| compound | symmetry | functional | remark | result |
|---|---|---|---|---|
| HfTaCu | I4mm | GGA-PBEsol | without LO-TO splitting | top zone-centre optical mode 170 cm⁻¹ |
| ScHfMo4 | F-43m | PET-OMat-S (machine-learned potential) | - | isotropic aggregate VP 5.171 km s⁻¹; S-wave velocity of the polycrystalline material 2.382 km s⁻¹; Debye characteristic temperature from elastic data 304.2 K |